1. Cs₃AgO in P6₃/mmc, no. 194: LDA V/N 35 Å³/atom